First-principles data

MACE-MPA-0 (machine-learned potential) predicts that In₄Al₂N₃As₃ (#156) has a formation energy from the elements of -0.05 eV per atom.

OFR2 gives CoAgCuAl (#47) a formation energy from the elements of -0.01 eV per atom.

WC gives CuGaTi₂Se₆ (#146) (remark: doubtful: it includes the strain energy of another functional's geometry) a formation energy from the elements of -0.74 eV per atom.

SevenNet-l3i5 (machine-learned potential) gives Y₆SiGe₅ (#5) a formation energy from the elements of -0.90 eV per atom.

vdW-DF2 gives CoIr₂Ni₃Si₆ (#99) a formation energy from the elements of -0.15 eV per atom.

PBEsol gives MgPb3Se2Te2 (Cmmm) a formation energy from the elements of -0.55 eV per atom.

TPSS gives Ag₂HfSO₆ (#146) a formation energy from the elements of -1.22 eV per atom.

LDA gives URh₂Ge₂ (#69) (remark: doubtful: it includes the strain energy of another functional's geometry) a formation energy from the elements of -0.48 eV per atom.

r2SCAN predicts that CdCuGe₂P₃As (#1) has a formation energy from the elements of -0.08 eV per atom.

HSE06 predicts that CaSiSe₃ (#221) has a formation energy from the elements of -0.59 eV per atom.

TM gives Pb2AgCuS2F2 (P-4m2) (remark: doubtful: it includes the strain energy of another functional's geometry) a formation energy from the elements of -1.09 eV per atom.

MACE-MPA-0 (machine-learned potential) gives CrNb₃C₂N₂ (#156) a formation energy from the elements of -0.43 eV per atom.